Calculated properties

formula & case & method & remark & log10(k$_{rev}$/s⁻¹) with zero-point energy correction at 125 °C & log10(k$_{rev}$/s⁻¹) with zero-point energy correction at 400 °C \\
\hline
O vacancy near the interface of amorphous Al$_{2}$O$_{3}$ on bixbyite In$_{2}$O$_{3}$(001) & 1.2 Å into the amorphous Al2O3 from interface 1, total charge 0, reaction: the O vacancy + H2 → 2 H on its cations & HISS + transition-state theory with a kT/h prefactor & one path at one site in one model; an end point may not be fully relaxed; more than one step, with one saddle converged; not checked against measurements & -4.2 & 3.0 \\
threefold-coordinated Si atom bonded to two N and one O, close to the Si$_{4}$O$_{5}$N$_{2}$/Si(001) interface & 4.1 Å into the amorphous Si4O5N2 from interface 1, total charge 0, reaction: Si-F + H2O → Si-OH + HF & HISS + transition-state theory with a kT/h prefactor & one path at one site in one model; an end point may not be fully relaxed; the products have a lower arrangement; not checked against measurements & 2.8 & 7.1 \\
Si₂Ge-back-bonded Ge dangling bond near the interface of SiO$_{2}$ with strain-free Si$_{0.5}$Ge$_{0.5}$(001) & 0.5 Å into the Si0.5Ge0.5 from interface 2, total charge 0, reaction: Ge• + H2 → Ge-H + H & r2SCAN+rVV10 + transition-state theory with a kT/h prefactor & one path at one site in one model; the released atom ends up bonded, not free; the same calculation in HSE06 missed its lab check & 2.5 & 7.0 \\
a C dangling bond (backed by three Si) near the interface of SiO2 on the polar faces of 4H-SiC (model 3) & 0.8 Å into the 4H-SiC from interface 2, the C face, (000-1), of 4H-SiC against SiO2, total charge +1, reaction: C-H → bare C + H in a nearby bond & HSE06 + transition-state theory with a kT/h prefactor & one path at one site in one model; the bonds that change differ from those named; this method missed its lab check & 3.8 & 7.8 \\
host O atom near the interface of a-SiO$_{2}$ on a-InGaZnO$_{4}$ (model 2) & 6.4 Å into the amorphous InGaZnO4 from interface 2, total charge +1, reaction: O-H → H on another O, sought towards the channel's middle & HSE06 + transition-state theory with a kT/h prefactor & one path at one site in one model; may include a change elsewhere in the stack; the products have a lower arrangement; not checked against measurements & 7.2 & 9.8 \\
N DB with two Si back bonds near the Si$_{3}$N$_{4}$/(001) Si interface & 1.6 Å into the amorphous Si3N4 from interface 2, total charge 0, reaction: N-H → bare N + H in a nearby bond & HISS + transition-state theory with a kT/h prefactor & one path at one site in one model; the atom ends bonded to another, not bare; not checked against measurements & -1.8 & 4.5 \\
a Si dangling bond (backed by two Si and one O) near the interface of SiO2 on Si(001) & 1.2 Å into the Si from interface 1, total charge +1, reaction: Si-H → bare Si + H in a nearby bond & HISS + transition-state theory with a kT/h prefactor & one path at one site in one model; the same calculation in HSE06 missed its lab check & 6.1 & 9.1 \\
unsaturated Si bond (backing atoms Ge, Ge, O) in the vicinity of the boundary between HfO$_{2}$/SiO$_{2}$ and Si$_{0.75}$Ge$_{0.25}$(001) constrained to the Si in-plane lattice parameter & 0.4 Å into the Si0.75Ge0.25 from interface 4, the lower (001) face of Si0.75Ge0.25 against SiO2, total charge +1, reaction: Si-H + H on an anion → bare Si + H2 & HISS + transition-state theory with a kT/h prefactor & one path at one site in one model; the same calculation in HSE06 missed its lab check & 4.8 & 8.4 \\
a Si dangling bond (backed by three O) near the interface of SiO2 on Si0.75Ge0.25(001) strained to Si & 3.6 Å into the amorphous SiO2 from interface 2, total charge 0, reaction: Si• + HCl → Si-Cl + H & r2SCAN+rVV10 + transition-state theory with a kT/h prefactor & one path at one site in one model; the released atom ends up bonded, not free; an end point may not be fully relaxed; more than one step, with one saddle converged; not checked against measurements & -8.7 & 0.4 \\
trivalent Ge center back-bonded to two Ge atoms and one O atom near the Ge(001)/HfO$_{2}$ interface & 0.4 Å into the Ge from interface 2, the lower (001) face of Ge against HfO2, total charge +1, reaction: Ge-H + H on an anion → bare Ge + H2 & HISS + transition-state theory with a kT/h prefactor & one path at one site in one model; the bonds that change differ from those named; may include a change elsewhere in the stack; the end differs between HSE06 and r2SCAN; not checked against measurements & 8.9 & 10.7 \\
O vacancy near an interface of the HfO$_{2}$/SiO$_{2}$/Si(001) stack & 0.8 Å into the amorphous SiO2 from interface 3, the second interface of SiO2 with HfO2, total charge +1, reaction: H in the O vacancy → the vacancy + H on a nearby anion & HISS + transition-state theory with a kT/h prefactor & one path at one site in one model; the products have a lower arrangement; not checked against measurements & 9.7 & 11.2 \\
Ge dangling bond backed by two Ge atoms and one Si atom near the interface of SiO$_{2}$ on Si$_{0.25}$Ge$_{0.75}$(001) at its own lattice constant & 0.5 Å into the Si0.25Ge0.75 from interface 2, total charge 0, reaction: Ge-H → bare Ge + H in a nearby bond & HSE06 + transition-state theory with a kT/h prefactor & one path at one site in one model; the products have a lower arrangement; this method missed its lab check & 4.2 & 8.0 \\
O vacancy near the amorphous HfO$_{2}$/amorphous InGa$_{3}$Zn$_{2}$O$_{8}$ interface & 0.7 Å into the amorphous InGa3Zn2O8 from interface 1, total charge 0, reaction: the O vacancy + H2 → 2 H on its cations & r2SCAN + transition-state theory with a kT/h prefactor & one path at one site in one model; an end point may not be fully relaxed; more than one step, with one saddle converged; the products have a lower arrangement; not checked against measurements & 9.1 & 10.9 \\
a Ga dangling bond (backed by three N) near the interface of SiO2 on the polar faces of Al0.25Ga0.75N & 0.6 Å into the Al0.25Ga0.75N from interface 1, the metal face, (0001), of Al0.25Ga0.75N against SiO2, total charge 0, reaction: among the atoms of Ga• + HF, a step that breaks O-H and forms O-H & r2SCAN + transition-state theory with a kT/h prefactor & one path at one site in one model; a more direct path may be much lower; more than one step, with one saddle converged; not checked against measurements & 8.2 & 10.4 \\
O monovacancy near the interface of ZnO(11$\bar{2}$0) capped with amorphous Al$_{2}$O$_{3}$ & 2.3 Å into the ZnO from interface 1, total charge +1, reaction: H in the O vacancy → the vacancy + H on a nearby anion & HSE06 + transition-state theory with a kT/h prefactor & one path at one site in one model; the products have a lower arrangement; not checked against measurements & 8.8 & 10.7 \\
regular O atom near the a-Al$_{2}$O$_{3}$/a-InGaZnO$_{4}$ interface & 3.9 Å into the amorphous InGaZnO4 from interface 2, total charge +1, reaction: O-H → H on another O, sought towards the channel's middle & HSE06 + transition-state theory with a kT/h prefactor & one path at one site in one model; may include a change elsewhere in the stack; the products have a lower arrangement; not checked against measurements & 4.7 & 8.3 \\
O vacancy near the amorphous HfO$_{2}$/amorphous In$_{3}$GaZn$_{2}$O$_{8}$ interface & 5.1 Å into the amorphous HfO2 from interface 1, total charge +2, reaction: H in the O vacancy + H on a nearby anion → the vacancy + H2 & r2SCAN + transition-state theory with a kT/h prefactor & one path at one site in one model; not checked against measurements & 6.9 & 9.6 \\
a regular O atom near the interface of amorphous Al2O3 on amorphous In3GaZn2O8 & 2.3 Å into the amorphous In3GaZn2O8 from interface 1, total charge +1, reaction: O-H → H on another O, sought towards the channel's middle & HISS + transition-state theory with a kT/h prefactor & one path at one site in one model; an end point may not be fully relaxed; not checked against measurements & 1.7 & 6.5 \\
an O vacancy near the interface of amorphous Al2O3 on amorphous InGa3Zn2O8 & 1.1 Å into the amorphous InGa3Zn2O8 from interface 1, total charge +2, reaction: H in the O vacancy + H on a nearby anion → the vacancy + H2 & HISS + transition-state theory with a kT/h prefactor & one path at one site in one model; not checked against measurements & 4.4 & 8.1 \\
a Si dangling bond (backed by two Si and one O) near the interface of Al2O3 on Si(001) & 0.6 Å into the Si from interface 2, the lower (001) face of Si against Al2O3, total charge +1, reaction: Si-H + H on an anion → bare Si + H2 & r2SCAN + transition-state theory with a kT/h prefactor & one path at one site in one model; the same calculation in HSE06 missed its lab check & 7.6 & 10.0 \\
regular O atom near the a-HfO$_{2}$/a-In$_{2}$O$_{3}$ interface & 6.5 Å into the amorphous In2O3 from interface 2, total charge +1, reaction: O-H → H on another O, sought towards the channel's middle & HSE06 + transition-state theory with a kT/h prefactor & one path at one site in one model; may include a change elsewhere in the stack; not checked against measurements & -0.4 & 5.3 \\
regular Al-O bond near the interface of Al2O3 on As-terminated In0.5Ga0.5As(001) & 1.0 Å into the amorphous Al2O3 from interface 1, the upper As-terminated (001) face of In0.5Ga0.5As against Al2O3, total charge 0, reaction: Al-O + H2O → Al-OH + H-O & RPBE + transition-state theory with a kT/h prefactor & one path at one site in one model; the bonds that change differ from those named; not checked against measurements & -16.7 & -4.4 \\
trivalent Ge center back-bonded to two Ge atoms and one O atom near the Ge(001)/GeO$_{2}$ interface & 0.9 Å into the Ge from interface 1, total charge 0, reaction: Ge-H + H2O → Ge-OH + H2 & r2SCAN+rVV10 + transition-state theory with a kT/h prefactor & one path at one site in one model; an end point may not be fully relaxed; more than one step, with one saddle converged; the products have a lower arrangement; not checked against measurements & 7.5 & 9.9 \\
N vacancy close to the Si$_{3}$N$_{4}$/GaN interface for the two polar orientations of GaN & 3.9 Å into the GaN from interface 1, the Ga face, (0001), of GaN against Si3N4, total charge +1, reaction: the N vacancy + H2 → 2 H on its cations & HSE06 + transition-state theory with a kT/h prefactor & one path at one site in one model; not checked against measurements & -14.1 & -2.8 \\